Computed values

We ran r²SCAN+rVV10 on the etch step *RuCl2 + *Cl → RuCl3(g) (the Ru is an adatom, and takes Cl from the terrace) on Cl-covered RuAl(110) (1.0 Cl/nm² on the terrace) (1.00 nm² cell) (remark: not checked against measurements; r2SCAN+rVV10's magnetism here may be an artefact) and found that its ΔE_rxn with the product adsorbed in its lowest-energy form found is 0.43 eV.
We ran rev-vdW-DF2 on H loss from SiH2I2* to give SiHI2* and H* on the Si-terminated (111) facet of NiSi2 already carrying 6.1 I adatoms per nm² (1.15 nm² cell) (remark: not checked against measurements) and found that its reaction energy relative to isolated adsorbed species, without coadsorbate interactions is 0.07 eV.